Compound, Space group, Theory, Result
Sc4NiPt3, Pmmm, r²SCAN, n(Sc 3d) per atom summed over filled states 1.8; barycentre of the filled part of the Sc 3d band referenced to the Fermi energy -2.84 eV; n(Ni 3d) per atom summed over filled states 8.9; barycentre of the filled part of the Ni 3d band referenced to the Fermi energy -1.86 eV; n(Pt 5d) per atom summed over filled states 9.0; barycentre of the filled part of the Pt 5d band referenced to the Fermi energy -3.92 eV
ZrUAcO₆, "P3̄1c, #163", r²SCAN+U, volume magnetization μ0M 0.079 T
PuBr₃Cl, "Imma, #74", HSE06, theoretical VBM–CBM gap 1.73 eV
Ni₂FeW, "I4/mmm, #139", r²SCAN, "CIE 1976 lightness 80; CIELAB a* (+ red, − green) 1; colour coordinate b* -2; C* (CIELAB color) 3"
V₈C₂N, "C2/m, #12", r²SCAN, n(V 3d) per atom summed over filled states 3.8; barycentre of the filled part of the V 3d band referenced to the Fermi energy -2.08 eV; n(C 2p) per atom summed over filled states 3.4; barycentre of the filled part of the C 2p band referenced to the Fermi energy -4.45 eV; n(N 2p) per atom summed over filled states 4.1; barycentre of the filled part of the N 2p band referenced to the Fermi energy -6.34 eV
Sn₃Ga₂Ba₂, "C2/m, #12", r²SCAN, ħω_p 2.54 eV; Fermi-surface rms average of vF 4.74 ×10⁵ m/s; resistivity–mean free path product (ρλ) 40.6 ×10⁻¹⁶ Ω m²; plasma frequency along the direction where it is lowest 1.58 eV; maximum plasma frequency 3.22 eV; product of bulk resistivity and mean free path (ρ0λ) along the optimal axis 27.1 ×10⁻¹⁶ Ω m²
CuNd₃GeSe₇, "P6₃, #173", r²SCAN+rVV10, B/G 1.95; longitudinal speed of sound 4.07 km s⁻¹; transverse acoustic velocity 2.25 km s⁻¹; vm 2.50 km s⁻¹; θ_Debye 257 K; glass limit of κ_lat 0.56 W/m-K
RuK₄O₄, "I4/m, #87", r²SCAN, ΘCW -15 K
Rh₅AgS₈, "F4̄3m, #216", r²SCAN, g(EF) 0.40 per eV per atom
ZnRh₁₂V₆, "R3̄, #148", r²SCAN, shortest V–Rh bond length 2.49 angstrom; shortest Rh–Zn bond length 2.74 angstrom
AlGa₄Cu₃La₂, "P4̄m2, #115", r²SCAN, real permittivity ε′ at 633 nm -1.6; imaginary dielectric function ε2(633 nm) 19
ZnAuCu₂Sc₄, "R3̄m, #166", r²SCAN, heat of formation -0.45 eV atom⁻¹